Calculations on BaThN2 [R-3m] with r²SCAN+rVV10 yield a bulk modulus K of 120 GPa.
With DFT (r2SCAN), we obtain for Al15 O32 Sn8 W1 [#1] an enthalpy of formation of -2.6 eV/atom.